Simulation summary

| Formula | Symmetry | Functional | Remark | Mixing energy relative to Si3N4 and Sn3N4 in the P63/m structure [meV/atom] |
|---|---|---|---|---|
| ordered Sn2.5Si0.5N4 | #6 | LDA | doubtful: it includes the strain energy of another functional's geometry | 68.68 |